Calculated properties

Within RPBE on rescaled r²SCAN geometries, cleavage through a sheet of As on Cu sites in the (100) plane of Cu in Fm-3m (3.92 As per nm² or 1 per 4 primitive cells of the plane, neutral cell, cut between atomic planes 1.79 Å apart) (remark: the same calculation in r2SCAN missed its lab check) is found to have a change in relaxed ideal work of fracture per As atom (energy at the new surface minus that in the bulk, negative if embrittling) of -0.94 eV and a relative change in relaxed cleavage energy compared with the pristine crystal of -22.5 %.